Calculated properties

* alpha-Al2O3, Pd on the Al site (PdAl), charge -2, spin 1/2, about C1 symmetry, nucleus: O with 3 Al at 1.77 to 1.88 Å and 1 Pd at 2.43 Å, 2.43 Å from the atom with the most spin: PBEsol on HSE06 geometries isotropic ¹⁷O hyperfine constant A_iso -3.80 MHz, ¹⁷O dipolar hyperfine coupling T (A∥ = a_iso + 2T) -2.38 MHz, ¹⁷O quadrupolar coupling constant CQ 2.93 MHz, net spin within the atom's Voronoi cell 0.011 electrons
* monoclinic HfO2, S–Si complex (SO–SiHf), charge -1, spin 1/2, on the O site with 4 Hf at a mean 2.20 Å, about C1 symmetry, nucleus: O with 1 Si at 1.66 Å and 2 Hf at 2.10 to 2.19 Å, 1.66 Å from the atom with the most spin: PBEsol on HSE06 geometries (remark: this charge is never the stable one) isotropic ¹⁷O hyperfine constant A_iso -45.3 MHz, ¹⁷O dipolar hyperfine coupling T (A∥ = a_iso + 2T) -3.77 MHz, ¹⁷O quadrupolar coupling constant CQ -3.07 MHz, net spin within the atom's Voronoi cell 0.031 electrons
* rutile GeO2 [P42/mnm], Zn on Ge's site, charge -1, spin 1/2, about D2h symmetry, nucleus: O with 2 Ge at 1.84 to 1.87 Å and 1 Zn at 1.95 Å, 1.95 Å from the atom with the most spin, mean of 4 alike: HSE06 isotropic ¹⁷O hyperfine constant A_iso -37.1 MHz, ¹⁷O dipolar hyperfine coupling T (A∥ = a_iso + 2T) -29.5 MHz, ¹⁷O quadrupolar coupling constant CQ 8.77 MHz, electric field gradient asymmetry parameter 0.17, net spin within the atom's Voronoi cell 0.174 electrons, s contribution to the site's PAW-sphere spin magnetisation 0.006 electrons
* hexagonal La2O3 [P-3m1], Ge on La's site, charge -2, spin 1/2, about C1 symmetry, nucleus: O with 3 La at 2.24 to 2.33 Å, 2.66 Å from the atom with the most spin: PBEsol on HSE06 geometries (remark: this charge is never the stable one) isotropic ¹⁷O hyperfine constant A_iso -6.17 MHz, ¹⁷O dipolar hyperfine coupling T (A∥ = a_iso + 2T) -5.31 MHz, ¹⁷O quadrupolar coupling constant CQ -1.36 MHz, net spin within the atom's Voronoi cell 0.050 electrons